Computed values

Ag2AlBSe4 (I-4), (100) surface, 8.6 Å film
functional: HSE03
calculated smallest direct gap: 1.822 eV

orthorhombic Ga2AlN2P (Imm2), (100) surface, thickness t = 5.1 Å
functional: r2SCAN
calculated smallest direct gap: 1.939 eV